We ran ωB97X-D3(BJ) on the gas-phase oxidative addition Ru(dmbd)(CO)2 + Si2H6 → Ru(SiH3)2(dmbd)(CO)2 (dmbd: 2,3-dimethylbutadiene) (remark: the bond is only partly broken in the product) and found that its Hirshfeld charge on the Ru in the product is 0.24 e. When the gas-phase oxidative addition Ru(C2H5)Cp(CO) + CH3OH → RuH(C2H5)(CH3O)Cp(CO) is calculated with ωB97X-D3(BJ) (remark: a species has a lower, rearranged form), the Hirshfeld charge on the Ru in the product is 0.43 e. We ran ωB97X-D3(BJ) on the gas-phase oxidative addition Ru(tmm)(CO)2 + HI → RuH(tmm)I(CO)2 (tmm: trimethylenemethane) (remark: a species has a lower, rearranged form; a species is a high-lying triplet, not what would really form) and found that its Hirshfeld charge on the Ru in the product is 0.26 e. When the oxidative addition Ru(CO)3(g) + Si2H6(g) → Ru(SiH3)2(CO)3(g) is calculated with ωB97X-D3(BJ), the Hirshfeld charge on the Ru in the product is 0.17 e. When the gas-phase reaction Ru(C2H5)Cp(CO) + Si(OH)(CH3)(OSiH3)2 → RuH(OSi(CH3)(OSiH3)2)(C2H5)Cp(CO) (second reactant: a molecular model of a silanol beside a methyl; surface modeled: a low-k organosilicate) is calculated with ωB97X-D3(BJ) (remark: a species has a lower, rearranged form), the Hirshfeld charge on the Ru in the product is 0.45 e. When the gas-phase oxidative addition Ru(tmm)(CO)2 + CH3OH → RuH(CH3O)(tmm)(CO)2 (tmm: trimethylenemethane) is calculated with ωB97X-D3(BJ) (remark: a species has a lower, rearranged form), the Hirshfeld charge on the Ru in the product is 0.42 e. We ran ωB97X-D3(BJ) on the addition channel of the gas-phase RuO4 + CH3OH reaction leading to RuO3(CH3O)(OH) (remark: a species has a lower, rearranged form) and found that its Hirshfeld charge on the Ru in the product is 1.03 e. We ran ωB97X-V on the gas-phase reaction Ru(tmm)(CO)2 + C6H5OH → RuH(OC6H5)(tmm)(CO)2 (second reactant: a molecular model of a phenolic hydroxyl; surface modeled: an oxidised carbon mask, or a resist; tmm: trimethylenemethane) (remark: a species has a lower, rearranged form; a species is a high-lying triplet, not what would really form) and found that its Hirshfeld charge on the Ru in the product is 0.35 e. We ran ωB97X-D3(BJ) on the gas-phase addition RuOF4 + H2O → Ru(OH)2F4 (remark: spin-contaminated) and found that its Hirshfeld charge on the Ru in the product is 0.90 e. We ran ωB97X-V on the gas-phase reaction RuO4 + HOSiH2OSiH2OH → RuO3(OSiH2OSiH2OH)(OH) (second reactant: a molecular model of a pair of neighbouring silanols; surface modeled: silica) (remark: the new group bends back onto the metal, which a surface may not allow; a species has a lower, rearranged form) and found that its Hirshfeld charge on the Ru in the product is 1.06 e. When the gas-phase reaction Ru(C2H5)Cp(CO) + SiH3OH → RuH(OSiH3)(C2H5)Cp(CO) (second reactant: a molecular model of a lone silanol, in its smallest model; surface modeled: silica) is calculated with ωB97X-D3(BJ) (remark: a species has a lower, rearranged form), the Hirshfeld charge on the Ru in the product is 0.45 e. When the gas-phase reaction RuO4 + SiH3OH → RuO3(OSiH3)(OH) (second reactant: a molecular model of a lone silanol, in its smallest model; surface modeled: silica) is calculated with ωB97X-D3(BJ) (remark: a species has a lower, rearranged form), the Hirshfeld charge on the Ru in the product is 1.06 e.